crystal, space group, system, theory, remark, enthalpy of formation [eV per atom]
KTlOSe, Pmm2, -, DFT-PBEsol, -, -0.71
TaNbC, P3m1, -, PET-OMat-S (machine-learned potential), -, -0.57
hexagonal MnNi, P-6m2, -, WC, doubtful: it includes the strain energy of another functional's geometry, 0.05
In2TeSe, -, two-dimensional structure, DFT-r2SCAN, doubtful: it includes the strain energy of another functional's geometry, -0.54